According to optB88-vdW//rev-vdW-DF2, HiPr-amd adsorbed on Al/Cu-terminated θ-CuAl2(101) (HiPr-amd: N,N'-diisopropylacetamidine) (remark: the same calculation in rev-vdW-DF2 missed its lab check on binding energies) has a harmonic free energy of adsorption at 10 Pa (200 °C) of -0.03 eV, a harmonic free energy of adsorption at 10 Pa (300 °C) of 0.27 eV and a harmonic free energy of adsorption at 10 Pa (400 °C) of 0.56 eV.
According to optB88-vdW//rev-vdW-DF2, H$_{2}$O(ads) on NiAl(100) with Al termination (remark: the same calculation in rev-vdW-DF2 missed its lab check on binding energies) has a harmonic free energy of adsorption at 10 Pa (200 °C) of 0.23 eV, a harmonic free energy of adsorption at 10 Pa (300 °C) of 0.45 eV and a harmonic free energy of adsorption at 10 Pa (400 °C) of 0.67 eV.
According to optB88-vdW//rev-vdW-DF2, CH$_{3}$Cl(ads) on Ni$_{2}$Al$_{3}$(10-11) with Al termination (remark: the same calculation in rev-vdW-DF2 missed its lab check on binding energies) has a harmonic free energy of adsorption at 10 Pa (200 °C) of 0.56 eV, a harmonic free energy of adsorption at 10 Pa (300 °C) of 0.77 eV and a harmonic free energy of adsorption at 10 Pa (400 °C) of 0.97 eV.